Calculated properties

crystal, space group, system, method, remark, "shortest Pd–Sb bond length, q = +1 [Å]", magnitude of the Pd displacement from its lattice site for defect charge +1 [Å]
zinc-blende GaSb, F-43m, Pd on Ga's site, DD-RSH-CAM, this charge state isn't settled, 2.54, 0.15